Calculated properties

Within r²SCAN with semicore states, a Ga atom (bonded to 4 O at 1.81 to 1.93 Å) in amorphous InGaZnO4 with a low mass density of 5.53 g cm⁻³ (pristine structure from quench run 3) (remark: such values missed their lab check; a learned potential made the glass) is found to have a nuclear quadrupole coupling constant C_Q of ⁷¹Ga of -26.5 MHz.